{"formula": "the gas-phase dissociative electron attachment e⁻ + 1-C4H8 → CH3CHCHCH2⁻ + H", "case": "parent molecule: 1-butene", "xc": "B2GP-PLYP-D3(BJ)//ωB97X-D3(BJ)", "remark": "not checked against measurements", "thermochemical threshold E_th(0 K) [eV]": 3.05}
{"formula": "reaction AlCl(SH)(g) + e⁻ → AlCl(g) + SH⁻(g)", "xc": "B2GP-PLYP-D3(BJ)//ωB97X-D3(BJ)", "remark": "not checked against measurements", "thermochemical threshold E_th(0 K) [eV]": -0.16}
{"formula": "AsOF + F⁻ channel of DEA to gaseous AsOF2", "xc": "B2GP-PLYP-D3(BJ)//ωB97X-D3(BJ)", "remark": "not checked against measurements", "thermochemical threshold E_th(0 K) [eV]": -1.16}
{"formula": "the gas-phase dissociative electron attachment e⁻ + Mo(NtBu)2Br → Mo(NtBu)Br⁻ + NtBu", "xc": "r2SCAN-D4//ωB97X-D3(BJ)", "remark": "not checked against measurements", "thermochemical threshold E_th(0 K) [eV]": 3.50}
{"formula": "the gas-phase dissociative ionization e⁻ + RuO2 → RuO⁺ + O + 2 e⁻", "xc": "PBE0-D3(BJ)//ωB97X-D3(BJ)", "remark": "not checked against measurements; a ground state's spin is unsure", "thermochemical threshold E_th(0 K) [eV]": 13.77}
{"formula": "gas-phase reaction e + AsF2 → AsF + F⁺ + 2e", "xc": "r2SCAN-D4//ωB97X-D3(BJ)", "remark": "not checked against measurements", "thermochemical threshold E_th(0 K) [eV]": 22.12}
{"formula": "gas-phase ion-pair formation e⁻ + TaMe4 → TaMe3⁺ + CH3⁻ + e⁻", "xc": "PBE0-D3(BJ)//ωB97X-D3(BJ)", "remark": "not checked against measurements; a structure keeps a stray imaginary mode", "thermochemical threshold E_th(0 K) [eV]": 9.20}
{"formula": "the gas-phase dissociative electron attachment e⁻ + GaFCl → GaCl + F⁻", "xc": "CCSD(T)//ωB97X-D3(BJ)", "remark": "not checked against measurements", "thermochemical threshold E_th(0 K) [eV]": -0.27}